Simulation summary

Calculations on chromium(110) in contact with Ca-terminated calcium zirconate (010) with r2SCAN+rVV10 (remark: this method failed a lab check: a work of adhesion's change between two substrates) yield a W_sep of 1.33 J/m², a work of adhesion (capped at twice the metal surface energy) of 1.33 J/m² and an angle of contact of 125 degrees.